{"formula": "Ag2ZnSnS3Te", "sg": "P1", "case": "Bi substituting for Te, 1 in 5", "xc": "hybrid DFT (HSE06)", "substitution energy [eV]": 1.36}
{"formula": "Ge3SiC", "sg": "C2/m", "case": "P substituting for C, 1 in 6", "xc": "hybrid DFT (HSE06)", "substitution energy [eV]": -1.92}
{"formula": "L10 NiPt", "sg": "P4/mmm, No. 123", "case": "Cr_Pt center, 1 of 16 replaced", "xc": "PET-OMat-S (machine-learned potential)", "substitution energy [eV]": -0.06}
{"formula": "WAs2", "sg": "C2/m", "case": "Y substituting for W, 1 in 12", "xc": "hybrid DFT (HSE06)", "substitution energy [eV]": -1.34}
{"formula": "2H beta-GaSe", "case": "Ru_Ga center, 1 of 16 replaced", "xc": "DFT-PBEsol", "remark": "doubtful: it includes the strain energy of another functional's geometry", "substitution energy [eV]": 2.86}
{"formula": "Pb6STe5", "sg": "P-3m1, No. 164", "case": "Bi_Pb center (site 2 of 3), 1 of 24 replaced", "xc": "SevenNet-l3i5 (machine-learned potential)", "substitution energy [eV]": 0.46}
{"formula": "La2Ag3GaAl4", "sg": "P-4m2, No. 115", "case": "Pb_Ga center, 1 of 4 replaced", "xc": "DFT-PBEsol", "substitution energy [eV]": 0.61}
{"formula": "Ga7N2P3As2", "sg": "P1, No. 1", "case": "O_N center (site 2 of 2), 1 of 4 replaced", "xc": "optPBE-vdW", "substitution energy [eV]": -2.09}
{"formula": "ordered GaP0.8Sb0.2", "sg": "Cm, No. 8", "case": "Sn_Ga center (site 3 of 5), 1 of 15 replaced", "xc": "hybrid DFT (HSE06)", "remark": "doubtful: it includes the strain energy of another functional's geometry", "substitution energy [eV]": 2.08}
{"formula": "LaAu5Ga2Sn", "sg": "P4/mmm, No. 123", "case": "Zn_Ga center, 1 of 8 replaced", "xc": "DFT-PBEsol", "substitution energy [eV]": 0.34}
{"formula": "CaSnO3", "sg": "R-3, No. 148", "case": "Sr_Ca center, 1 of 6 replaced", "xc": "SCAN", "remark": "doubtful: it includes the strain energy of another functional's geometry", "substitution energy [eV]": 0.42}
{"formula": "Ga7P3As3Sb", "sg": "R3m, No. 160", "case": "Sn_Ga center (site 5 of 7), 1 of 21 replaced", "xc": "r2SCAN+D3(BJ)-ATM+SOC", "remark": "doubtful: it includes the strain energy of another functional's geometry", "substitution energy [eV]": 1.67}